formula  symmetry  system  theory  remark  result
Dy₂CuAu  No. 225  +1.5% shear strain between [110] and [001]  PBEsol  -  average nearest-neighbor distance 3.005 Å; d_min(Au–first shell) 3.009 Å; maximum first-shell Au–neighbour separation r_max 3.047 Å
AgAlO2  P3m1  -  r2SCAN  -  formation energy per atom -2.12 eV per atom
CrRh₄  No. 87  -1% uniaxial strain along [100]  r2SCAN  -  length of lattice vector c 3.820 Å; ρ 11.33 g/cc; average nearest-neighbor distance 2.654 Å; d_min(Cr–first shell) 2.647 Å; maximum first-shell Cr–neighbour separation r_max 2.696 Å; strain averaged over the two transverse directions 0.304 %
K3RbGe2As4  Cm  +1% uniaxial strain along [100]  HSE06  -  calculated direct band gap 1.808 eV
ordered Ge₀.₅Si₀.₅C  No. 187  -  HSE06+D3(BJ)  -  calculated E_gap 2.29 eV
Na₂GaAlO₄  No. 82  -  RPA@r2SCAN  -  formation energy per atom -2.50 eV per atom
SrPdH4  Immm  +3% shear strain between [001] and [100]  PET-OMAD-S (machine-learned potential)  -  E_strained − E_unstrained 0.256 meV/atom; shearing stress (τ) 0.221 GPa
W4Si3Ge5  Imm2  -  r2SCAN  -  length of lattice vector a 4.643 Å; unit-cell edge length b 9.287 Å; length of lattice vector c 8.036 Å; ρ 11.34 g/cc; average nearest-neighbor distance 2.624 Å; d_min(Ge–first shell) 2.604 Å
MgAl2O4 spinel  Fd-3m  +2.4% uniaxial strain along [111], other dimensions held  LDA  -  E_strained − E_unstrained 6.504 meV/atom; σ_uniaxial (tensile > 0) 9.193 GPa
AgTlSe₂  No. 166  +2.4% biaxial strain in the (11-20) plane, other dimensions held  HSE06  doubtful: the cells may differ in a second way, such as a distortion that only some of them made, so their differences needn't come from the stated change  softest optical mode frequency at q = 0 (negative if unstable) 23.39 1/cm
BiSb₃Se₄Te₂  No. 160  -  MVS  -  calculated E_gap 0.96 eV
AgCuIn₂S₄  No. 121  -  PBEsol  -  atomic volume 22.2 Å³ per atom
TiMoN₂  No. 174  -  r2SCAN  -  atomic volume 10.4 Å³ per atom
Ru2Ga3  I4/mmm  -0.75% uniaxial strain along [100]  PBEsol+DMFT  -  highest long-lived on-site d-electron moment in the paramagnetic (PM) phase 0.065 μ_B; max. d-shell μ_inst 1.437 μ_B; quasiparticle mass enhancement factor m*/m_b 1.097
GaAl3Sb4  Amm2  -  PBEsol  doubtful  lattice thermal conductivity at 300 K, averaged over x, y and z 32.41 W/(m K); average κ_L at 300 K (isotopically pure) 33.00 W/(m K)
Hf₃CN₂  No. 189  -  HSE06  -  mean density of states in a window of roughly ±0.2 eV centred on E_F 0.492 states/eV per atom
K₂CdSnS₄  No. 82  -  r2SCAN+D3(BJ)-ATM  without LO-TO splitting  highest Γ-point phonon frequency 358 1/cm
SbTeCl  No. 12  -  r2SCAN+D3(BJ)  -  calculated E_gap 0.48 eV
CdGaAsS  R3m  +2% biaxial strain in the (0001) plane, other dimensions held  PBEsol  -  calculated direct band gap 0.327 eV
MgSc2CAs  P4/mmm  -  optB86b-vdW  -  atomic volume 16.8 Å³ per atom
ordered Sc₀.₅In₀.₅N  No. 156  -3% uniaxial strain along [1-100]  HSE06  -  calculated direct band gap 2.344 eV
HfRh₂Ni  No. 123  -  r2SCAN+rVV10  -  mean density of states in a window of roughly ±0.2 eV centred on E_F 0.934 states/eV per atom; mean magnitude of the group velocity on the Fermi surface 3.393 10⁵ m/s
HfAgGa  P-6m2  -  rSCAN  -  calculated E_gap 0.00 eV
PtFe₂  No. 225  -  LDA  -  net magnetization 2.05 Bohr magnetons per atom